Simulation summary

* N₂H₄* dissociation to 2 NH₂* on Mo(110) pre-covered with 7.1 F atoms/nm², A = 1.12 nm²: harmonic transition-state theory on optB88-vdW//rev-vdW-DF2 (remark: the same calculation in rev-vdW-DF2 missed its lab check on clean surfaces' barriers; the layer rearranges into a higher form than its reference, and a lower one may exist; any barrier to entering the layer is left out) log10(sr) at 300 °C, with sr the reactive sticking coefficient without blocking by the layer 0.0
* transfer of one hydrogen atom from CH₃CH₂I* to the surface, leaving CH₂CH₂I*, on Ru(0001) initially covered with 1.9 EtCp groups/nm², A = 1.59 nm²: harmonic transition-state theory on r2SCAN+rVV10//rev-vdW-DF2 (remark: the same calculation in rev-vdW-DF2 missed its lab check on clean surfaces' barriers; any barrier to entering the layer is left out; the saddle is mainly another motion than the bond's breaking; may be too fast, as any rise to the separated fragments isn't counted; a reactant or product has no intact minimum; further bonds break past the saddle) log10(sr) at 300 °C, with sr the reactive sticking coefficient without blocking by the layer 0.0